First-principles data

According to LC-ωPBE-D3(BJ)/SMD//B3LYP-D4, the aqueous cleavage of the Si-C bond of Si(OH)F2-CH2SiH3 (a cluster model of SiC or SiCO) by OH⁻ with N(CH3)4⁺ (3 further explicit waters, etchant at 1 mol/L, its parts already together, associative path) (remark: this method missed its lab check) has a Gibbs free energy barrier at 25 °C (largest rise from the reactants or any preceding minimum) of 134.2 kJ mol⁻¹ and a base-10 logarithm of the per-bond Eyring rate in s⁻¹ at 25 °C and a pre-associated etchant concentration of 1 mol L⁻¹ of -10.7.
At the HSE06 level, interstitial H near the interface of HfO2 on Ge(001) (1.2 Å into the Ge from interface 2, the lower (001) face of Ge against HfO2, bonded to 1 O at charge +1, bonded to 1 O at charge -1) (remark: one site in one model; the H stays a proton, with its electrons on the stack's own atoms; its depth differs with its charge) shows a total spin moment in charge state -1 of 0.00 μ_B, a d(H–O), shortest bond of the H atom, q = -1 of 0.986 Å and a partial charge of the hydrogen atom from intrinsic atomic orbitals, charge state -1 of 0.35 e.
According to DD-RSH-CAM, the Cr_i defect in Al3GaP4 [P-43m] (ordered phase of the alloy) (remark: this charge state isn't settled) has a r_min(Cr–P), charge state q = +2 of 2.40 Å, a r_min(Cr–P), charge state q = +1 of 2.45 Å and a r_min(Cr–P), charge state q = 0 of 2.44 Å.
At the TASK level, the Si vacancy near the interface of a SiO2 layer on 4H-SiC(1-100) (in 4H-SiC at 1.0 Å from interface 1, a (3C, 1O)-coordinated site) (remark: one site in one model; includes a wider rearrangement of the stack; its rebonding leaves an atom further out short of a bond; not converged with the cell's size; the same calculation in HSE06 missed its lab check) shows an effective correlation energy U for defect charge q = -3 of -0.31 eV.
At the transition-state theory on PBEsol with r2SCAN+rVV10's prefactor level, a single cobalt adatom on the (0001) surface of ruthenium with quarter-monolayer oxygen coverage (remark: not checked against measurements; functionals disagree on its spin; the added element's arrangement is assumed) shows a jump rate per path along the easiest diffusion direction at 25 °C of 560000 s⁻¹, a jump rate per path along the easiest diffusion direction at 100 °C of 1.2e+07 s⁻¹, a jump rate per path along the easiest diffusion direction at 250 °C of 3.8e+08 s⁻¹ and a jump rate per path along the easiest diffusion direction at 400 °C of 2.6e+09 s⁻¹.
According to r2SCAN+rVV10, antipolar orthorhombic (Pbca) ZrO2 with La on 6.25% of the cation sites, Sc on 6.25% of the cation sites and compensating vacancies on 3.12% of the O sites (stress-free, one quasi-random Zr28La2Sc2O62 cell) has a volume per cation site of 34.19 Å³.
According to LAK on r2SCAN geometries, an O atom (bonded to 1 In, 1 Ga and 2 Zn at 1.85 to 2.24 Å) in amorphous In-Ga-Zn oxide (In:Ga:Zn = 3:1:1) (defect-free, quenched sample 5) (remark: such values missed their lab check; a learned potential made the glass) has a ¹⁷O QCC (C_Q) of -2.46 MHz.
According to r²SCAN, Zr on Sc's site next to Zr on Sc's site in cubic Sc2O3 [Ia-3] (charge -2, on the Sc site with 6 O at 2.08 to 2.16 Å) has a Sc Bader charge (one atom, 3.0 Å from the defect center) of 1.90 e, an O Bader charge (one atom, 3.2 Å from the defect center) of -1.39 e, a Sc Bader charge (one atom, 3.2 Å from the defect center) of 2.05 e, an O Bader charge (one atom, 3.6 Å from the defect center) of -1.38 e, a Sc Bader charge (one atom, 3.6 Å from the defect center) of 2.02 e and a Sc Bader charge (one atom, 3.7 Å from the defect center) of 2.02 e.
At the RPBE//r2SCAN+rVV10 level, the reaction O-H* + O-Ta(NMe2)4* → (O)2Ta(NMe2)3* + HNMe2 (later ligand exchange; following O-H* + Ta(NMe2)5 → O-Ta(NMe2)4* + HNMe2; the grafted Ta is bonded to two O and one OH of the surface) on hydroxylated monoclinic HfO2(001), with 7.6 bridging OH per nm² (1.06 nm² cell) (remark: r2SCAN+rVV10 missed its lab check on barriers; a higher saddle may lie on the way) shows a reaction barrier of 0.32 eV and a back-reaction barrier from the surface-bound products of 1.25 eV.
At the RPBE on r2SCAN geometries level, dissolved Y in Pd2Si [P-62m] (rich limits set by the pure elements or spontaneous vacancies, ignoring other compounds) (remark: the same calculation in r2SCAN missed its lab check) shows a Pd-rich equilibrium activation enthalpy of diffusion via V_Pd, with its most stable site as the zero of energy of 3.65 eV and a Q (V_Pd mechanism, equilibrium, Si-rich, from the most stable site) of 1.31 eV.
According to RPBE on r2SCAN geometries, the Nb_W defect in CW2 [P-31m] (chemical potentials bounded by the elemental phases or spontaneous vacancy formation, competing compounds not considered) (remark: not checked against measurements) has a heat of solution of bulk niobium at the W-rich limit of -1.05 eV and a heat of solution of bulk niobium at the C-rich limit of -1.10 eV.
According to r2SCAN+rVV10//rev-vdW-DF2, the reaction MoCl5* + SiH3* → MoCl4* + SiH3Cl* on Mo/Si-terminated tetragonal MoSi2(110) (remark: this method puts whole depositions too far uphill) has a ΔE_rxn (species adsorbed separately) of -0.47 eV.
At the r2SCAN with semicore states level, a Ga atom (bonded to 4 O at 1.85 to 1.91 Å) in amorphous indium-gallium oxide (2:1 In:Ga) (sample 5, generated by quenching, no defect introduced) (remark: such values missed their lab check; a learned potential made the glass) shows a nuclear quadrupole coupling constant C_Q of ⁷¹Ga of -18.5 MHz.
At the HSE06 on r2SCAN+rVV10 geometries level, Mg/Ta co-doped tetragonal HfO2 (P42/nmc) with 6.25% Mg and 12.5% Ta on the cation sites (0 GPa, Hf26Ta4Mg2O64 quasirandom supercell, single configuration) (remark: not checked against measurements; the tetragonal cell is distorted, and is tetragonal only on average) shows a theoretical band gap (counting any defect levels) of 5.13 eV.
According to rev-vdW-DF2, C4F6 (hexafluorobutadiene) adsorbed on bare Ta(110) (coverage 0.81 per nm², reacted: split into 4 × F (on Ta) and C4F2 (on Ta), 4 C-F bonds opened) (remark: the same calculation in r2SCAN+rVV10 missed its lab check; other products may be lower) has an adsorption energy with surface reaction, referenced to the gas-phase molecule (exothermic negative) of -14.11 eV.
At the r2SCAN-D4//ωB97X-D3(BJ) level, the homogeneous gas-phase protolytic reaction between Ni(NH2)Cl and NH3 producing Ni(NH2)2 and HCl (remark: the same calculation in ωB97M-V missed its lab check on transition metals' reaction enthalpies) shows a ΔH of reaction at 298 K of 99.8 kJ mol⁻¹.
At the RPBE//r2SCAN+rVV10 level, the reaction 1/2 O2(g) → O(surface) on reconstructed clean C54-TiSi2(001) after adsorption of 11.5 O per nm² (1.57 nm² surface cell) (remark: not checked against measurements; a rebuilt layer, which a real surface needn't reach; r2SCAN+rVV10's magnetism here may be an artefact) shows a mean ΔE_rxn from zero up to this coverage of -3.53 eV and a ΔE_r averaged over the coverage interval starting at 7.7 nm⁻² and ending at this coverage of -3.52 eV.
At the optB86b-vdW on r2SCAN geometries level, Hf diffusing by the vacancy mechanism in CW [P-6m2] (occupying the W lattice site, associated with a missing W atom) (remark: not checked against measurements; may not be converged with the cell's size) shows an E_b(solute–vacancy), with E_b > 0 for attraction of 0.55 eV.
According to r²SCAN, a Si dangling bond (backed by three Si) near the interface of HfSiO4 on Si(001) (0.5 Å into the Si from interface 2, the lower (001) face of Si against HfSiO4, total charge 0, reaction: Si• + HF → Si-F + H) (remark: one path at one site in one model; the released atom ends up bonded, not free; not checked against measurements) has an E_a (forward) of 1.41 eV, an activation energy of the reverse reaction of 1.70 eV and an E_FS − E_IS of -0.28 eV.
According to r²SCAN, a Zn atom (bonded to 4 O; 3.18 Å from the defect) at interstitial H (charge +1; as a hydroxyl; nearest metals Zn at 2.3 Å, Zn at 2.5 Å, In at 2.6 Å, In at 2.9 Å and Zn at 2.9 Å) in amorphous indium-zinc oxide (1:3 In:Zn) (remark: such values missed their lab check; a learned potential made the glass; includes a lasting rearrangement of the glass) has a C_Q(⁶⁷Zn) of -9.9 MHz and an asymmetry parameter of the nuclear quadrupole interaction of 0.66.
At the binary-encounter-Bethe (BEB) theory on G0W0 levels//ωB97X-D3(BJ) level, gaseous Hf(O)H (name: hydridooxohafnium) (remark: not checked against measurements) shows a σ_ion (total, electron impact, 50 eV) of 7.36 Å², a σ_ion (total, electron impact, 70 eV) of 7.56 Å², a σ_ion (total, electron impact, 100 eV) of 7.25 Å², a σ_ion (total, electron impact, 200 eV) of 5.73 Å², a σ_ion (total, electron impact, 500 eV) of 3.38 Å² and a σ_ion (total, electron impact, 1000 eV) of 2.05 Å².
According to ωB97X-D3(BJ), gaseous Hf(OMe)4(OMe2)⁺ (doublet, rearranged, cation of: (dimethyl ether)tetramethoxohafnium) has a distance between the closest pair of hafnium and oxygen atoms of 1.911 Å.
According to PBEsol ΔSCF on r2SCAN+rVV10 geometries, an N atom (bonded to 2 H and C, and to Al of the surface) of intact adsorbed aniline on bare amorphous Al2O3 (coverage 0.90 per nm²) (remark: one small patch, and a learned potential made the glass) has a N 1s binding energy (referenced to the vacuum level of the adsorbate-free surface, calibrated to one measured line) of 407.18 eV.
According to HSE06, F on O's site next to Li on Be's site in wurtzite BeO [P63mc] (in its lowest form at each charge) (remark: not checked against measurements) has a (0/+1) thermodynamic transition level above the valence band edge of 0.21 eV, a dε(+1/0)/dP, referenced to the VBM of -9 meV/GPa and a d[E_C − ε(+1/0)]/dP of 59 meV/GPa.
According to r²SCAN, AlNi [Pm-3m] (tensile axis ∥ [210], all other σ_ij = 0) has a small-strain Young's modulus of 169 GPa.
According to PBE0-D3(BJ)/SMD//B3LYP-D4 with 12 explicit outer waters, the ligand-exchange equilibrium [Ir(H2O)6]³⁺ + C2H4NO2⁻ ⇄ [Ir(C2H4NO2)(H2O)4]²⁺ + 2 H2O in aqueous medium (ligand, in any protonation state: glycinate) (remark: the same calculation in ωB97M-V/SMD missed its lab check; the method's mean absolute error on like measurements is 3.3 log units) has a log stability constant (log₁₀ K) at 25 °C of 20.0.
At the LAK on r2SCAN geometries level, a Zn atom (bonded to 4 O; 3.86 Å from the defect) at an O vacancy holding one H (charge +1; as H on metal; the missing O was bonded to 4 Zn; nearest metals Zn at 1.6 Å, Zn at 2.0 Å, Zn at 2.1 Å, Zn at 2.9 Å and Zn at 3.5 Å) in amorphous gallium-zinc oxide (1:5 Ga:Zn) (remark: such values missed their lab check; a learned potential made the glass) shows a C_Q(⁶⁷Zn) of 20.5 MHz.
According to rev-vdW-DF2, the surface reaction SiI3N(C(CH3)(NCH(CH3)2))(CH(CH3)2)(ads) → SiI2N(C(CH3)(NCH(CH3)2))(CH(CH3)2)(ads) + I(ads) on CoSi2(110) with Co/Si termination (remark: further bonds break past the saddle) has a Si–I distance in the transition state, breaking bond of 2.99 Å, a modulus of the imaginary harmonic frequency of the transition structure on a rigid slab of 33 1/cm, a net atomic Bader charges summed over the adsorbate in the transition state of -0.26 e and a ΔE_ZPE‡ for the forward reaction of -0.03 eV.
At the optB88-vdW on rev-vdW-DF2 geometries level, an ordered monolayer of the phosphonic acid C8H19O3P (R-PO(OH)2 → RPO3H* + ½ H2, R = octyl) on clean (001) surface of tetragonal, β-Mo2N-structured W2N (2-molecule cell, 3.64 molecules/nm²) (remark: this kind of calculation missed its lab check; such changes were mostly too negative; noisy by about 0.05 eV) shows a work function change upon coating of -2.00 eV.
According to r2SCAN+rVV10, SiH3(NMe2) adsorbed on α-cristobalite SiO2(101) with 4.9 Cl per nm² (0.61 intact molecules per nm²) (remark: not checked against measurements) has an adsorption energy, negative when adsorption is favourable of -0.36 eV.
According to rev-vdW-DF2, atomic N on the Si-terminated MnP-type RhSi(011) surface (axes b < a < c, the most weakly bound atom of an adsorbed layer of 5.1 N atoms/nm² (4 per cell), with the others left on the surface, most stable site) (remark: metastable, as a structure with another adatom moved lies lower) has a h_N above the clean-surface top atomic plane of 0.96 Å, a d_min(N–Si) of 1.74 Å, a d_min(N–Rh) of 2.19 Å, a r(N···N) to the closest other N in the layer of 2.91 Å and a Bader net atomic charge Q(N) of -1.68 e.
According to r2SCAN on HSE06 geometries, the Ba_Zr defect in monoclinic O2Zr (charge -1, spin 1/2, about C1 symmetry, nucleus: O with 1 O at 2.05 Å and 4 Zr at 2.14 to 2.74 Å, with the most spin) (remark: this charge is never the stable one) has an e²qQ/h for ¹⁷O of -7.06 MHz and an atomic spin population (Voronoi partitioning) of 0.499 electrons.